Simulation summary

| Crystal | Case | Method | ¹⁷O Fermi contact term [MHz] | Anisotropic part b of the ¹⁷O hyperfine interaction (A∥ = a_iso + 2b) [MHz] | Oxygen-17 quadrupole coupling constant (QCC) [MHz] | η | net spin within the atom's Voronoi cell [electrons] | s-orbital spin population in the atom's PAW sphere [electrons] |
|---|---|---|---|---|---|---|---|---|
| monoclinic HfO2 | Y–N complex (Y_Hf–N_O), charge +3, spin 1/2, on the O site with 3 Hf at a mean 2.08 Å, about C1 symmetry, nucleus: O with 1 N at 1.34 Å, 2 Hf at 2.20 to 2.49 Å and 1 Y at 2.30 Å, 1.34 Å from the atom with the most spin | HSE06 hybrid DFT | -18.1 | -30.0 | -11.7 | 0.33 | 0.159 | 0.003 |